DFT results

compound	symmetry	case	method	remark	result	measured
hexagonal disodium disulfide (NaS)	P63/mmc, No. 194	external pressure of 6 GPa	r2SCAN	-	unit-cell parameter a 4.257 angstrom; cell length c 9.578 angstrom; density ρ 2.433 g/cm3; average nearest-neighbor distance 2.436 angstrom; shortest Na–X distance (X any atom) 2.680 angstrom	NaS (α, Na2O2 type, P-62m) at ambient pressure: density 2.01 g/cm³
RuGe	Pm-3m	-1.2% uniaxial strain along [001]	PBE	-	energy relative to the unstrained structure 2.131 meV atom⁻¹; applied uniaxial stress (σ > 0 for tension) -3.999 GPa	-
rhombohedral Ga5AlN6	R3, No. 146	-	PBEsol+D3(BJ)	-	electron effective mass 0.20 m_0	-
GeSSe	-	sheet, strained -2% along both in-plane axes	PBE+D3(BJ)	-	computed energy gap 0.0 eV	-
cubic In2AuBi	F-43m, No. 216	-	PET-OMat-S (machine-learned potential)	-	volume 26 Å³/atom	-
Si3C	P-4m2	-	r2SCAN+rVV10	-	electronic DOS in a window of about ±0.2 eV centered on the Fermi energy 0.076 states/eV per atom	-
tetragonal ferrous telluride	-	-	rVV10	-	electronic DOS in a window of about ±0.2 eV centered on the Fermi energy 0.642 states/eV per atom; Fermi velocity averaged over the Fermi surface 2.756 10⁵ m/s; degree of spin polarisation around EF 28.93 %; largest on-site spin moment 1.990 μB; Poisson's ratio (Voigt–Reuss–Hill average) 0.278	ordered moment 2.3 μB (for Fe, approximate)
orthorhombic rhodium ditelluride (RhTe2)	Pnnm, No. 58	uniaxial [010] strain of -0.5%	PBE	-	energy relative to the unstrained structure 0.230 meV atom⁻¹; applied uniaxial stress (σ > 0 for tension) -0.571 GPa	-
monoclinic SnGeSi6O16	C2, No. 5	biaxial ε∥ = -2%, (010) plane	PBEsol	doubtful	reciprocal of the direction-averaged inverse hole effective mass 3.187 m_0	-
In3GaAl2N6	P3m1	-	PET-OMAD-S (machine-learned potential)	-	elastic constant C44 53.77 GPa; Poisson's ratio (Voigt–Reuss–Hill average) 0.311; empirical Vickers hardness estimate 10.19 GPa; polycrystalline P-wave velocity 6.488 km/s; polycrystalline transverse sound velocity 3.400 km/s; ΘD (elastic) 480.4 K	-
PtSeTe	P-6m2	-	rev-vdW-DF2	-	electronic DOS in a window of about ±0.2 eV centered on the Fermi energy 0.541 states/eV per atom	-
orthorhombic In4NAs2Sb	Pmm2, No. 25	-	r2SCAN	-	unit-cell parameter a 4.204 angstrom; unit-cell parameter b 4.226 angstrom; cell length c 11.76 angstrom; density ρ 5.922 g/cm3; average nearest-neighbor distance 2.523 angstrom	-
trigonal Ga2CS	P3m1, No. 156	-	LDA	-	volume 15 Å³/atom	-
orthorhombic Al2PAs	Ima2, No. 46	-	PBEsol	-	electron effective mass 0.29 m_0	-
tetragonal Cd2SSe	P4/mmm, No. 123	-	PW91	-	bulk modulus 68 GPa	-
tetragonal Ge2STe	P4/mmm, No. 123	-	SCAN	doubtful: it includes the strain energy of another functional's geometry	E_form 0.0 eV per atom	-